r2SCAN run on CuMnS2 (Cm) finished: occupation n_3d per Cu atom = 9.6, occupied Cu 3d band centre relative to EF = -2.41 eV, occupation n_3d per Mn atom = 5.4, occupied Mn 3d band centre relative to EF = -3.15 eV, occupation n_3p per S atom = 4.8, occupied S 3p band centre relative to EF = -3.68 eV
r²SCAN+rVV10 run on W2SeS3 (Pm) finished: occupation n_5d per W atom = 4.9, tungsten 5d band centre (filled states only, valence band top at zero) = -3.81 eV, occupation n_4p per Se atom = 4.2, selenium 4p band centre (filled states only, valence band top at zero) = -3.89 eV, occupation n_3p per S atom = 4.3, sulfur 3p band centre (filled states only, valence band top at zero) = -4.25 eV
r2SCAN run on Sr2Au2Zn (Immm, orthorhombic) finished: occupation n_5d per Au atom = 9.8, occupied Au 5d band centre relative to EF = -4.73 eV, occupation n_3d per Zn atom = 10, occupied Zn 3d band centre relative to EF = -7.46 eV
r2SCAN run on Ca2Pd12P7 (P-3, trigonal) finished: occupation n_4d per Pd atom = 9.1, occupied Pd 4d band centre relative to EF = -3.82 eV, occupation n_3p per P atom = 3.7, occupied P 3p band centre relative to EF = -4.75 eV